Calculated properties

* initially bare TiN(100), after adsorbing 5.6 Br per nm², reaction 1/2 Br2(g) → Br(surface), 0.71 nm² cell: rev-vdW-DF2//r2SCAN+rVV10 (remark: not checked against measurements) mean differential reaction energy over the range from zero to this coverage -1.98 eV, ΔEr averaged over the coverage interval starting at 2.8 nm⁻² and ending at this coverage -1.88 eV
* wurtzite CoO(0001) with 5.7 bridging OH per nm² (a model of native cobalt oxide), reaction [C6H6N]* + Hf(NMe2)4 → NMe2* + [C6H6N]Hf(NMe2)3 (Hf(NMe2)4 = tetrakis(dimethylamido)hafnium) at a full inhibitor layer of aniline (bound by aniline + OH* → C6H6N* + H2O; 3.6 per nm²), less one molecule per cell,, in-plane cell area 1.40 nm², pressure of the gas 10 Pa: transition-state theory on r2SCAN+rVV10 (remark: not checked against measurements; a higher saddle may lie on the way; from a constrained structure, not a true saddle; in the adsorbed product the ligand only bridges to the surface; the products lie above the transition state; the top may be a constrained point on the way into the layer; with estimated vibrations) log10 of the net rate per site in s⁻¹ at 150 °C, ignoring competing reactions 1.1, log10 of the net rate per site in s⁻¹ at 250 °C, ignoring competing reactions 0.8, log10 of the net rate per site in s⁻¹ at 350 °C, ignoring competing reactions 0.2